DFT results

CH3CH2OH adsorbed on Rh(111) precovered with 1.9 (Cp) per nm², 1.57 nm² cell by rev-vdW-DF2 → maximum C-H bond length within the adsorbate 1.11 Å, length of the C–C bond in the adsorbed state 1.51 Å, C–O bond distance in the adsorbate 1.45 Å, O–H bond distance in the adsorbate 0.99 Å